| formula | symmetry | functional | remark | optical absorption edge at 1 μm⁻¹ (direct transitions only) [eV] | calculated onset–gap separation (E$_{onset}$ − E$_{gap}$) [eV] | optical absorption edge at 10 μm⁻¹ (direct transitions only) [eV] | optical absorption coefficient for vertical transitions at a wavelength of 589 nm [per μm] | ideal solar conversion efficiency of a 0.5 micron thick PV cell without phonon-assisted absorption [%] |
|---|---|---|---|---|---|---|---|---|
| Na2DyIO6 | P21/c | r2SCAN shifted to the HSE06 gap | 4f levels left out | 5.00 | 0.35 | 5.72 | 0.00 | 0.0 |